DFT results

Crystal; Functional; Mass density [g/cm^3]; E_coh per atom [eV/atom]; Density of states at the Fermi level [per eV per atom]; measured
hP12-tungsten diboride; r²SCAN; 12.45; 7.12; 0.25; WB2 (hexagonal): density = 12.75 g/cm³